crystal; case; functional; remark; quadrupole coupling C_Q of ⁶⁷Zn [MHz]
a-InGaZnO₄ at a low density of 5.24 g/cm³; "Zn atom (bonded to 4 O; 3.62 Å from the defect) at an O vacancy (charge 0; the missing O was bonded to 1 In, 1 Ga and 1 Zn; nearest metals In at 1.4 Å, Ga at 1.4 Å, Zn at 2.6 Å, Zn at 3.4 Å and Zn at 3.5 Å)"; HSE06 on r2SCAN geometries; "such values missed their lab check; a learned potential made the glass"; 38.6